amorphous HfO2 with 6.7 OH per nm², reaction O-H* + HfCp(NMe2)3 → O-Hf(C5H5)(NMe2)2* + HNMe2 (HfCp(NMe2)3 = (cyclopentadienyl)tris(dimethylamido)hafnium) at a full inhibitor layer of 1,3-dimethylimidazol-2-ylidene (bound by IMe + H* → C5H9N2*; 0.8 per nm²), 1.19 nm² cell, gas at 10 Pa / transition-state theory on rev-vdW-DF2//r2SCAN+rVV10 (remark: not checked against measurements; from a constrained structure, not a true saddle; one patch of a glass that a learned potential made; the rate leaves out the wait in a deeper state, so may be far too fast; the top may be a constrained point on the way into the layer; with estimated vibrations) / log10 of the net turnover frequency in s⁻¹ at 150 °C, neglecting competing reactions 1.3 / log10 of the net turnover frequency in s⁻¹ at 250 °C, neglecting competing reactions -0.1 / log10 of the net turnover frequency in s⁻¹ at 350 °C, neglecting competing reactions -1.1
amorphous Al$_2$O$_3$ with 7.2 OH/nm², reaction C7H5O2* + H* → PhCOOH at a full inhibitor layer of benzoic acid (bound by PhCOOH + OH* → C7H5O2* + H2O; 4.5 per nm²), 1.11 nm² supercell / transition-state theory on rev-vdW-DF2//r2SCAN+rVV10 (remark: r2SCAN+rVV10 missed its lab check on layers' densities and losses; one patch of a glass that a learned potential made; the saddle may be that of another motion; the slab has a lower form) / log10 of the net turnover frequency in s⁻¹ at 150 °C, neglecting competing reactions -1.1 / log10 of the net turnover frequency in s⁻¹ at 250 °C, neglecting competing reactions 1.7 / log10 of the net turnover frequency in s⁻¹ at 350 °C, neglecting competing reactions 3.6 / log10 of the net turnover frequency in s⁻¹ at 450 °C, neglecting competing reactions 5.0
Si(100)-2×1:Cl, with a single Cl on every dimer atom, reaction Ru(tmm)(CO)3 → Ru(tmm)(CO)2* + CO (Ru(tmm)(CO)3 = tricarbonyl(trimethylenemethane)ruthenium), cell footprint 1.18 nm², gas pressure set to 10 Pa / transition-state theory on r2SCAN+rVV10 (remark: this method missed its lab check on sticking probabilities) / log10 of the net turnover frequency in s⁻¹ at 150 °C, neglecting competing reactions -17.7 / log10 of the net turnover frequency in s⁻¹ at 250 °C, neglecting competing reactions -14.1 / log10 of the net turnover frequency in s⁻¹ at 350 °C, neglecting competing reactions -11.6 / log10 of the net turnover frequency in s⁻¹ at 450 °C, neglecting competing reactions -9.8
amorphous RuO$_2$ film on Ru(0001) bearing 3.8 OH/nm² (model of the native oxide on Ru), reaction C6H6N* + H2 → aniline + H* at a full inhibitor layer of aniline (bound by aniline + OH* → C6H6N* + H2O; 3.8 per nm²), cell footprint 1.57 nm², gas pressure set to 10 Pa / transition-state theory on r2SCAN+rVV10 (remark: this method missed its lab check on layers' densities and losses; its electronic state is in doubt; one patch of a glass that a learned potential made) / log10 of the net turnover frequency in s⁻¹ at 150 °C, neglecting competing reactions -4.1 / log10 of the net turnover frequency in s⁻¹ at 250 °C, neglecting competing reactions -2.3 / log10 of the net turnover frequency in s⁻¹ at 350 °C, neglecting competing reactions -1.5 / log10 of the net turnover frequency in s⁻¹ at 450 °C, neglecting competing reactions -1.0
α-cristobalite SiO2(101) with 4.9 OCH3 per nm², reaction HfCl4 → HfCl3* + Cl* (opening one of the surface's Si-O bonds), 1.63 nm² cell, gas at 10 Pa / transition-state theory on optB88-vdW//r2SCAN+rVV10 (remark: r2SCAN+rVV10 missed its lab check on sticking probabilities; a higher saddle may lie on the way; the product can fall back, so it assumes a further step that takes 1 s; with estimated vibrations) / log10 of the net turnover frequency in s⁻¹ at 150 °C, neglecting competing reactions -20.9 / log10 of the net turnover frequency in s⁻¹ at 250 °C, neglecting competing reactions -19.8 / log10 of the net turnover frequency in s⁻¹ at 350 °C, neglecting competing reactions -19.0 / log10 of the net turnover frequency in s⁻¹ at 450 °C, neglecting competing reactions -18.4
bare cubic TaN(100), distorted, reaction aniline → NHPh* + H* (by N-H scission, with the H going to the surface's N), 1.54 nm² cell, gas at 10 Pa / transition-state theory on rev-vdW-DF2//r2SCAN+rVV10 (remark: this method missed its lab check on sticking probabilities; a structure isn't fully relaxed; its electronic state is in doubt; the ideal slab's distortion is peculiar to this cell; the product can fall back, so it assumes a further step that takes 1 s; with estimated vibrations) / log10 of the net turnover frequency in s⁻¹ at 150 °C, neglecting competing reactions -5.3 / log10 of the net turnover frequency in s⁻¹ at 250 °C, neglecting competing reactions -4.2 / log10 of the net turnover frequency in s⁻¹ at 350 °C, neglecting competing reactions -3.4 / log10 of the net turnover frequency in s⁻¹ at 450 °C, neglecting competing reactions -3.1
native Mo oxide modelled as amorphous MoO$_3$ at an OH density of 4.1 nm⁻², after the reaction O-H* + MoO$_2$Br$_2$ → O-MoO$_2$Br* + HBr, reaction MoO2Br* + H2 → MoHO2* + HBr, cell footprint 1.46 nm², gas pressure set to 10 Pa / transition-state theory on HSE06-D3(BJ)//r2SCAN+rVV10 (remark: not checked against measurements; one patch of a glass that a learned potential made; the precursor's own reaction is doubtful) / log10 of the net turnover frequency in s⁻¹ at 150 °C, neglecting competing reactions -11.8 / log10 of the net turnover frequency in s⁻¹ at 250 °C, neglecting competing reactions -9.1 / log10 of the net turnover frequency in s⁻¹ at 350 °C, neglecting competing reactions -7.3 / log10 of the net turnover frequency in s⁻¹ at 450 °C, neglecting competing reactions -5.9
clean Mo(110), reaction [C4H9O3P]H* + MoF6 → [C4H9O3P]MoF5* + HF at a full inhibitor layer of butylphosphonic acid (bound by BuPO3H2 → PC4H10O3* + ½ H2; 5.9 per nm²), cell footprint 1.54 nm², gas pressure set to 10 Pa / transition-state theory on optB88-vdW//r2SCAN+rVV10 (remark: not checked against measurements; each molecule is taken to wait as the bound ion; from a constrained structure, not a true saddle; its electronic state is in doubt; the adsorbed precursor is ionized, so this holds only at about one per cell; the final products' energy is unknown; with estimated vibrations) / log10 of the net turnover frequency in s⁻¹ at 250 °C, neglecting competing reactions -33.5 / log10 of the net turnover frequency in s⁻¹ at 400 °C, neglecting competing reactions -24.6 / log10 of the net turnover frequency in s⁻¹ at 550 °C, neglecting competing reactions -19.9
amorphous Ta$_2$O$_5$ with 4.7 OH/nm², reaction O-H* + MoCp2H2 → O-MoH2(C5H5)* + CpH (MoCp2H2 = bis(cyclopentadienyl)dihydridomolybdenum), cell footprint 1.27 nm², gas pressure set to 10 Pa / transition-state theory on rev-vdW-DF2//r2SCAN+rVV10 (remark: this method missed its lab check on sticking probabilities; one patch of a glass that a learned potential made; the slab has a lower form; with estimated vibrations) / log10 of the net turnover frequency in s⁻¹ at 150 °C, neglecting competing reactions -10.1 / log10 of the net turnover frequency in s⁻¹ at 250 °C, neglecting competing reactions -8.3 / log10 of the net turnover frequency in s⁻¹ at 350 °C, neglecting competing reactions -7.1 / log10 of the net turnover frequency in s⁻¹ at 450 °C, neglecting competing reactions -6.2
clean Cu(111), reaction RuO4 → RuO3* + O* at a full inhibitor layer of butyltrihydroxysilane (bound by Si(nBu)(OH)3 → SiC4H11O3* + ½ H2; 5.4 per nm²), cell footprint 1.48 nm², gas pressure set to 10 Pa / transition-state theory on r2SCAN+rVV10 (remark: not checked against measurements; a higher saddle may lie on the way; from a constrained structure, not a true saddle; the inhibitors move aside, over an unknown barrier; the product can fall back, so it assumes a further step that takes 1 s; the reference layer relaxed to a lower form; with estimated vibrations) / log10 of the net turnover frequency in s⁻¹ at 150 °C, neglecting competing reactions -28.3 / log10 of the net turnover frequency in s⁻¹ at 250 °C, neglecting competing reactions -25.2 / log10 of the net turnover frequency in s⁻¹ at 350 °C, neglecting competing reactions -23.1
clean Ru(0001), reaction Ru(tmm)(CO)3 → C7H5O3Ru* + H* (by C-H scission; Ru(tmm)(CO)3 = tricarbonyl(trimethylenemethane)ruthenium) at a full inhibitor layer of benzoic acid (bound by PhCOOH → C7H5O2* + ½ H2; 1.9 per nm²), cell footprint 1.57 nm², gas pressure set to 10 Pa / transition-state theory on rev-vdW-DF2//r2SCAN+rVV10 (remark: not checked against measurements; assumes that the H is carried off; the inhibitors move aside, over an unknown barrier; with estimated vibrations) / log10 of the net turnover frequency in s⁻¹ at 150 °C, neglecting competing reactions -17.5 / log10 of the net turnover frequency in s⁻¹ at 250 °C, neglecting competing reactions -14.4 / log10 of the net turnover frequency in s⁻¹ at 350 °C, neglecting competing reactions -12.2
hydroxylated (-111) surface of monoclinic ZrO$_2$, with 4.5 bridging OH groups per nm², reaction O-H* + Ru(EtCp)(dmpd) → O-Ru(dmpd)* + EtCpH (Ru(EtCp)(dmpd) = (2,4-dimethylpentadienyl)(ethylcyclopentadienyl)ruthenium), cell footprint 1.33 nm², gas pressure set to 10 Pa / transition-state theory on optB88-vdW//r2SCAN+rVV10 (remark: r2SCAN+rVV10 missed its lab check on sticking probabilities; crowded by its periodic images) / log10 of the net turnover frequency in s⁻¹ at 150 °C, neglecting competing reactions -11.8 / log10 of the net turnover frequency in s⁻¹ at 250 °C, neglecting competing reactions -8.6 / log10 of the net turnover frequency in s⁻¹ at 350 °C, neglecting competing reactions -6.4 / log10 of the net turnover frequency in s⁻¹ at 450 °C, neglecting competing reactions -4.9
OH-terminated wz-CoO(0001), 5.7 bridge-bonded OH per nm², a model for cobalt's native oxide, reaction [C4H9O3P]H* + Ru(EtCp)2 → [C4H9O3P]Ru(EtCp)* + EtCpH (Ru(EtCp)2 = bis(ethylcyclopentadienyl)ruthenium) at a full inhibitor layer of butylphosphonic acid (bound by BuPO3H2 → PC4H10O3* + H*; 2.8 per nm²), cell footprint 1.40 nm², gas pressure set to 10 Pa / transition-state theory on HSE06-D3(BJ)//r2SCAN+rVV10 (remark: not checked against measurements; an unconfirmed saddle; the product can fall back, so it assumes a further step that takes 1 s; the separated products may be too high; with estimated vibrations) / log10 of the net turnover frequency in s⁻¹ at 150 °C, neglecting competing reactions -19.4 / log10 of the net turnover frequency in s⁻¹ at 250 °C, neglecting competing reactions -14.9 / log10 of the net turnover frequency in s⁻¹ at 350 °C, neglecting competing reactions -12.2
clean Co(0001), reaction C4H7O* → C3H7* + CO* at a full inhibitor layer of butanal (bound by butanal → C4H7O* + ½ H2; 6.1 per nm²), 1.47 nm² supercell / transition-state theory on r2SCAN+rVV10 (remark: this method missed its lab check on layers' densities and losses; the product can fall back, so it assumes a further step that takes 1 s; the products may lie far above their lowest places; with estimated vibrations) / log10 of the net turnover frequency in s⁻¹ at 150 °C, neglecting competing reactions -5.3 / log10 of the net turnover frequency in s⁻¹ at 250 °C, neglecting competing reactions -4.3 / log10 of the net turnover frequency in s⁻¹ at 350 °C, neglecting competing reactions -3.6 / log10 of the net turnover frequency in s⁻¹ at 450 °C, neglecting competing reactions -3.1
clean W(110), reaction [C2H5O]* + MoF6 → F* + [C2H5O]MoF5* at a full inhibitor layer of ethanol (bound by EtOH → C2H5O* + ½ H2; 6.7 per nm²), less one molecule per cell,, cell footprint 1.48 nm², gas pressure set to 10 Pa / transition-state theory on rev-vdW-DF2//r2SCAN+rVV10 (remark: not checked against measurements; each molecule is taken to wait as the bound ion; from a constrained structure, not a true saddle; other bonds change too; the adsorbed precursor is ionized, so this holds only at about one per cell; the reference layer relaxed to a lower form; the top is only an upper limit; the top may be a constrained point on the way into the layer; with estimated vibrations) / log10 of the net turnover frequency in s⁻¹ at 250 °C, neglecting competing reactions 0.9 / log10 of the net turnover frequency in s⁻¹ at 400 °C, neglecting competing reactions 2.8 / log10 of the net turnover frequency in s⁻¹ at 550 °C, neglecting competing reactions 0.8
TiN(111) covered by a complete O layer continuing the N sublattice, with H on one third of the O atoms, reaction O-H* + Hf(OiPr)4 → O-Hf(OiPr)3* + iPrOH (Hf(OiPr)4 = tetraisopropoxohafnium), cell footprint 1.62 nm², gas pressure set to 10 Pa / transition-state theory on rev-vdW-DF2//r2SCAN+rVV10 (remark: this method missed its lab check on sticking probabilities; a lower path may exist) / log10 of the net turnover frequency in s⁻¹ at 150 °C, neglecting competing reactions 3.1 / log10 of the net turnover frequency in s⁻¹ at 250 °C, neglecting competing reactions 4.0 / log10 of the net turnover frequency in s⁻¹ at 350 °C, neglecting competing reactions 4.0 / log10 of the net turnover frequency in s⁻¹ at 450 °C, neglecting competing reactions 4.0
clean CoSi$_2$(111) terminated by a Si-Co-Si trilayer, reaction Hf(NMe2)4 → C8H23HfN4* + H* (by C-H scission; Hf(NMe2)4 = tetrakis(dimethylamido)hafnium) at a full inhibitor layer of (dimethylamino)trimethylsilane (bound by SiMe3(NMe2) → SiC5H14N* + H*; 2.7 per nm²), cell footprint 1.10 nm², gas pressure set to 10 Pa / transition-state theory on r2SCAN+rVV10 (remark: not checked against measurements; from a constrained structure, not a true saddle; the final products' energy is unknown; with estimated vibrations) / log10 of the net turnover frequency in s⁻¹ at 150 °C, neglecting competing reactions -46.8 / log10 of the net turnover frequency in s⁻¹ at 250 °C, neglecting competing reactions -39.6 / log10 of the net turnover frequency in s⁻¹ at 350 °C, neglecting competing reactions -34.6
4H-SiC(0001):H (one Si–H bond per topmost Si), reaction Si-H* + Hf(NEtMe)4 → Si-NEtMe* + HfH(NEtMe)3 (Hf(NEtMe)4 = tetrakis(ethylmethylamido)hafnium), cell footprint 1.56 nm², gas pressure set to 10 Pa / transition-state theory on ωB97M-V//r2SCAN+rVV10 (remark: r2SCAN+rVV10 missed its lab check on sticking probabilities; a lower path may exist; on the hexagonally stacked one of this polytype's two terraces; with estimated vibrations) / log10 of the net turnover frequency in s⁻¹ at 150 °C, neglecting competing reactions -27.4 / log10 of the net turnover frequency in s⁻¹ at 250 °C, neglecting competing reactions -23.1 / log10 of the net turnover frequency in s⁻¹ at 350 °C, neglecting competing reactions -20.2 / log10 of the net turnover frequency in s⁻¹ at 450 °C, neglecting competing reactions -18.0
GaN(0001), with OH on three in four of the top Ga atoms and H2O on the rest, reaction MoF6 → MoF5* + F*, 1.05 nm² cell, gas at 10 Pa / transition-state theory on r2SCAN+rVV10 (remark: this method missed its lab check on sticking probabilities; includes a surface proton's move; other bonds change too; the polar slab has an unscreened field; the product can fall back, so it assumes a further step that takes 1 s; the saddle may be that of another motion; the slab has a lower form; with estimated vibrations) / log10 of the net turnover frequency in s⁻¹ at 150 °C, neglecting competing reactions -1.6 / log10 of the net turnover frequency in s⁻¹ at 250 °C, neglecting competing reactions 1.3 / log10 of the net turnover frequency in s⁻¹ at 350 °C, neglecting competing reactions 1.2 / log10 of the net turnover frequency in s⁻¹ at 450 °C, neglecting competing reactions -0.9
bare Pt(111), reaction Ru(acac)2(CO)2 → Ru(acac)(CO)2* + acac* (Ru(acac)2(CO)2 = bis(acetylacetonato)dicarbonylruthenium), 1.67 nm² cell, gas at 10 Pa / transition-state theory on optB88-vdW//r2SCAN+rVV10 (remark: r2SCAN+rVV10 missed its lab check on sticking probabilities; a higher saddle may lie on the way; its electronic state is in doubt; the adsorbed molecule has a nearly broken bond; the product can fall back, so it assumes a further step that takes 1 s; the saddle may be that of another motion; with estimated vibrations) / log10 of the net turnover frequency in s⁻¹ at 150 °C, neglecting competing reactions 0.4 / log10 of the net turnover frequency in s⁻¹ at 250 °C, neglecting competing reactions 0.1 / log10 of the net turnover frequency in s⁻¹ at 350 °C, neglecting competing reactions 0.0 / log10 of the net turnover frequency in s⁻¹ at 450 °C, neglecting competing reactions -1.1
non-crystalline Si$_3$N$_4$ with 4.3 surface NH$_2$ and 4.3 surface NH per square nanometer, reaction N-H* + Ru(EtCp)2 → N-Ru(EtCp)* + EtCpH (Ru(EtCp)2 = bis(ethylcyclopentadienyl)ruthenium) at a full inhibitor layer of (3-aminopropyl)triethoxysilane (bound by APTES → SiC9H22NO3* + H*; 1.7 per nm²), cell footprint 1.16 nm², gas pressure set to 10 Pa / transition-state theory on ωB97M-V//r2SCAN+rVV10 (remark: not checked against measurements; an unconfirmed saddle; its edge-sharing tetrahedra may be unusually reactive; one patch of a glass that a learned potential made; the reference layer relaxed to a lower form; the separated products may be too high; the slab has a lower form; with estimated vibrations) / log10 of the net turnover frequency in s⁻¹ at 150 °C, neglecting competing reactions -28.0 / log10 of the net turnover frequency in s⁻¹ at 250 °C, neglecting competing reactions -23.0 / log10 of the net turnover frequency in s⁻¹ at 350 °C, neglecting competing reactions -19.5
amorphous InGaZnO4 with 6.9 OH per nm², reaction O-H* + HfCp(NMe2)3 → O-Hf(C5H5)(NMe2)2* + HNMe2 (HfCp(NMe2)3 = (cyclopentadienyl)tris(dimethylamido)hafnium), 1.16 nm² cell, gas at 10 Pa / transition-state theory on r2SCAN+rVV10 (remark: this method missed its lab check on sticking probabilities; a lower path may exist; one patch of a glass that a learned potential made; the slab has a lower form; with estimated vibrations) / log10 of the net turnover frequency in s⁻¹ at 150 °C, neglecting competing reactions 0.5 / log10 of the net turnover frequency in s⁻¹ at 250 °C, neglecting competing reactions 2.8 / log10 of the net turnover frequency in s⁻¹ at 350 °C, neglecting competing reactions 3.9 / log10 of the net turnover frequency in s⁻¹ at 450 °C, neglecting competing reactions 3.5
bare NiAl(110), reaction Hf(MeCp)2Me(OMe) → Hf(MeCp)2Me* + OMe* (Hf(MeCp)2Me(OMe) = methoxo(methyl)bis(methylcyclopentadienyl)hafnium), 0.92 nm² cell, gas at 10 Pa / transition-state theory on r2SCAN+rVV10 (remark: this method missed its lab check on sticking probabilities; a lower path may exist; crowded by its periodic images; the product can fall back, so it assumes a further step that takes 1 s; with estimated vibrations) / log10 of the net turnover frequency in s⁻¹ at 150 °C, neglecting competing reactions -10.5 / log10 of the net turnover frequency in s⁻¹ at 250 °C, neglecting competing reactions -11.7 / log10 of the net turnover frequency in s⁻¹ at 350 °C, neglecting competing reactions -12.6 / log10 of the net turnover frequency in s⁻¹ at 450 °C, neglecting competing reactions -13.2